Calculated properties

| Compound | Space group | Method | Basal-plane hole effective mass [m₀] | Hole effective mass along c [m₀] |
|---|---|---|---|---|
| KMn(CO3)F | P-6c2 | r2SCAN+U | 26 | 3.3 |